Calculated properties

An O atom (bonded to 2 Ga and 1 Zn; to 3 Ga and 1 Zn without the defect; 2.50 Å from the defect) at an O vacancy (charge 0; the missing O was bonded to 1 In, 1 Ga and 2 Zn; nearest metals In at 1.6 Å, Zn at 1.8 Å, Ga at 2.3 Å, Zn at 2.8 Å and Ga at 3.4 Å) in amorphous phase of InGaZnO4 (270 K/ps quench) was studied in HSE06 on r2SCAN geometries (remark: such values missed their lab check; a learned potential made the glass), where its ¹⁷O C_Q equals 3.57 MHz. Within scalar-relativistic PBE0, an isolated pair of neutral Ti and Re atoms (lowest electronic state found, head-on collision, by centre-of-mass energy) (remark: not checked against measurements; lacks spin-orbit coupling, which matters here) is found to have a minimum internuclear distance at a collision energy of 1 eV of 1.592 Å, a minimum internuclear distance at a collision energy of 3 eV of 1.529 Å, a minimum internuclear distance at a collision energy of 10 eV of 1.410 Å, a minimum internuclear distance at a collision energy of 30 eV of 1.254 Å and a minimum internuclear distance at a collision energy of 100 eV of 1.043 Å. The reaction Si-O + NH3 → Si-NH2 + H-O of one molecule with one Si-O bond in Si32P4O74 supercell representing PSG with Si/P = 8 (at one 1.65 Å bond picked for a low transition state, with the attacked Si bonded to 4 O, and the leaving O to 1 P and 1 Si at an angle of 153° to the bond) was studied in r2SCAN+rVV10 (remark: the glass is a bond-switching model), where its zero-point contribution to the precursor-state energy (referenced to the gas-phase molecule and pristine glass) equals 0.16 eV and its change in zero-point energy on reaction (from the free molecule and the empty glass) equals 0.09 eV. Within B2GP-PLYP-D3(BJ)//ωB97X-D3(BJ), the electron-attachment-induced cleavage of vapor-phase BHFCl into neutral BHF and the atomic chlorine anion (remark: not checked against measurements) is found to have a thermodynamic energy threshold E_thr at 0 K of 1.72 eV. Within HSE06 hybrid DFT, Bi2Te3-type diindium tritelluride (r2SCAN structure) (remark: without dispersion, so weakly bound layers or chains may lie too far apart) is found to have a ρ₀λ product along a (constant mean free path approximation) of 119 ×10⁻¹⁶ Ω m², a ρ₀λ product along c (constant mean free path approximation) of 50.0 ×10⁻¹⁶ Ω m² and a ρλ (constant λ, from direction-averaged σ) of 81.6 ×10⁻¹⁶ Ω m². Within PBE0-D3(BJ)/SMD//B3LYP-D4 with no outer waters and a literature proton hydration energy, the aqueous equilibrium [Ti(C2H3O2)(OH)3(H2O)] + H2O ⇌ [TiO(C2H3O2)(OH)2(H2O)2]⁻ + H⁺ (ligand, in any protonation state: acetate) (remark: the same calculation in ωB97M-V/SMD missed its lab check; the method's mean absolute error on like measurements is 4.1 log units) is found to have an acid ionization constant (pK_a) at 25 °C of 10.8. Within rev-vdW-DF2//r2SCAN+rVV10, the reaction N-H* + Hf(MeCp)2Me2 → N-Hf(MeCp)2Me* + CH4 (with that N pulled off the surface in the product's settled form, so that the unit has no bond to the surface; Hf(MeCp)2Me2 = dimethylbis(methylcyclopentadienyl)hafnium) on AlN(0001) with every outermost Al atom capped, 75% by NH2 and 25% by NH3 (1.00 nm² cell) (remark: r2SCAN+rVV10 missed its lab check on barriers; the polar slab has an unscreened field; the saddle covers only part of the step) is found to have a barrier height measured from the adsorbed state of 2.09 eV and an ETS relative to the separated reactants of 1.44 eV. the cyclic fragment cyclo[CH(SiH2)CHCHCHCH] on Ni-terminated δ-Ni2Si(100), indexed with b < a < c was studied in rev-vdW-DF2, where its d_max(C-C) within the adsorbate equals 1.52 Å.